DFT results

When the band of the Si-O stretch of OH bonded to Si (mixed with the bend of OH bonded to Si; motion of the slab's own bonds; the lower in wavenumber of 2 such; one mode per cell) at the reacting site before the step Zr-O-H* + HfCl4 → Zr-O-HfCl3* + HCl (earlier: ZrCl4 binds at O-H and loses Cl as HCl, then H2O replaces the grafted group's Cl with OH, releasing HCl (three times)) on α-cristobalite SiO$_{2}$(101) with a single-silanol density of 4.9 nm⁻² (supercell cross-section 1.6 nm²) is calculated with PBEsol (remark: not checked against measurements; rough, from few k-points), the per-cell infrared absorption intensity summed over x and y in the surface plane is 210 km/mol.